Simulation summary

transition-state theory on rev-vdW-DF2//r2SCAN+rVV10 predicts that (cyclopentadienyl)tris(dimethylamido)hafnium adsorbed on a full inhibitor layer of butanoic acid (bound by nPrCOOH + OH* → C4H7O2* + H2O; 5.0 per nm²) on amorphous HfO2 surface bearing 6.7 OH groups per nm² (1.19 nm² cell) (remark: not checked against measurements; one patch of a glass that a learned potential made; with estimated vibrations) has a log10 of the molecular desorption rate constant in s⁻¹ at 150 °C of 12.8. transition-state theory on optB88-vdW//r2SCAN+rVV10 gives H2 adsorbed on amorphous SiO2 with 4.1 OH per nm², carrying the product of Ru(chd)(CO)3 → Ru(chd)(CO)2* + CO (1.45 nm² cell) (remark: not checked against measurements; one patch of a glass that a learned potential made; the precursor's own reaction is doubtful; the slab has a lower form) a log10 of the molecular desorption rate constant in s⁻¹ at 150 °C of 12.6, a log10 of the molecular desorption rate constant in s⁻¹ at 250 °C of 12.5, a log10 of the molecular desorption rate constant in s⁻¹ at 350 °C of 12.4 and a log10 of the molecular desorption rate constant in s⁻¹ at 450 °C of 12.3. transition-state theory on rev-vdW-DF2//r2SCAN+rVV10 predicts that (cyclopentadienyl)tris(dimethylamido)hafnium adsorbed on a full inhibitor layer of benzenethiol (bound by PhSH + NH2* → C6H5S* + NH3; 3.4 per nm²) on amorphous Si3N4 with 4.3 NH2 and 4.3 NH per nm² (1.16 nm² cell) (remark: not checked against measurements; one patch of a glass that a learned potential made; the slab has a lower form; with estimated vibrations) has a log10 of the molecular desorption rate constant in s⁻¹ at 150 °C of 12.5. transition-state theory on optB88-vdW//r2SCAN+rVV10 predicts that H2 adsorbed on O-precovered W(110) (θ = 0.5 ML, threefold hollows, 2×1 structure) (1.13 nm² cell) (remark: not checked against measurements) has a log10 of the molecular desorption rate constant in s⁻¹ at 150 °C of 11.6, a log10 of the molecular desorption rate constant in s⁻¹ at 250 °C of 11.6, a log10 of the molecular desorption rate constant in s⁻¹ at 350 °C of 11.6 and a log10 of the molecular desorption rate constant in s⁻¹ at 450 °C of 11.5. transition-state theory on optB88-vdW//r2SCAN+rVV10 gives (cyclopentadienyl)trimethoxohafnium adsorbed on a full inhibitor layer of (dimethylamino)trimethylsilane (bound by SiMe3(NMe2) → SiC5H14N* + ½ H2; 1.9 per nm²) on bare Ru(0001) slab (1.57 nm² cell) (remark: not checked against measurements; with estimated vibrations) a log10 of the molecular desorption rate constant in s⁻¹ at 150 °C of 11.1 and a log10 of the molecular desorption rate constant in s⁻¹ at 250 °C of 12.5. transition-state theory on rev-vdW-DF2//r2SCAN+rVV10 predicts that tetrakis(dimethylamido)molybdenum adsorbed on a full inhibitor layer of aniline (bound by aniline → C6H6N* + ½ H2; 4.5 per nm²) on bare TiN(100) (1.78 nm² cell) (remark: not checked against measurements; its electronic state is in doubt; with estimated vibrations) has a log10 of the molecular desorption rate constant in s⁻¹ at 150 °C of 12.6. transition-state theory on optB88-vdW//r2SCAN+rVV10 predicts that AsH3 adsorbed on Si(100)-(2×1):H with one H per dimer atom (1.18 nm² cell) (remark: not checked against measurements) has a log10 of the molecular desorption rate constant in s⁻¹ at 150 °C of 12.7 and a log10 of the molecular desorption rate constant in s⁻¹ at 250 °C of 13.0. transition-state theory on optB88-vdW//r2SCAN+rVV10 predicts that isopropoxodimethylaluminium adsorbed on a full inhibitor layer of aniline (bound by aniline + OH* → C6H6N* + H2O; 4.5 per nm²), less one molecule per cell, on amorphous Al2O3 surface bearing 7.2 OH groups per nm² (1.11 nm² cell) (remark: not checked against measurements; one patch of a glass that a learned potential made; the slab has a lower form; with estimated vibrations) has a log10 of the molecular desorption rate constant in s⁻¹ at 150 °C of 10.4 and a log10 of the molecular desorption rate constant in s⁻¹ at 250 °C of 12.8.